Compound & System & Theory & Remark & Result \\
\hline
second transition state in the aqueous cleavage of the B-O bond of BF2-OSi(OH)3 (a cluster model of borosilicate glass) by water (helped by H3PO4) & 3 further explicit waters, etchant at 1 mol/L, associative path; at this point: 2 H transfers & B3LYP-D4/C-PCM & - & B-O distance (bond to the leaving group) 1.526 Å; magnitude of the imaginary frequency 642 cm-1 \\
pristine copper (111) surface & one impact of a neutral 5 eV F atom, incident along the normal, aimed at a point 0.1 Å from the highest Cu atom, on a line that passes 0.10 Å from Cu at the top and 1.36 Å from Cu 2.1 Å below the top, slab at 0 K, at the moment of the greatest force on the projectile & RPBE on r2SCAN geometries & not checked against measurements; one trajectory, not a mean & potential energy (relative to the slab at rest and the projectile far away) 4.07 eV \\
monoclinic Ga$_2$O$_3$ & Ga-site Co, charge -1, spin 3/2, on the Ga site with 6 O at a mean 2.00 Å, about Cs symmetry, nucleus: Ga with 4 O at 1.84 Å, 3.26 Å from the atom with the most spin & HSE06 hybrid DFT & - & quadrupole coupling eQVzz/h of ⁶⁹Ga -19.8 MHz; field-gradient asymmetry η 0.80; net spin on the atom (in its Voronoi cell) 0.001 electrons; net p spin on the atom (in its PAW sphere) 0.001 electrons \\
SiH$_2$Cl(ads) on TiSi$_2$(021) (C49 structure, Si termination, a < c < b) & - & rev-vdW-DF2 & this method missed its lab check & formation energy (against SiH4(g), HCl(g) and H2(g)) -1.74 eV \\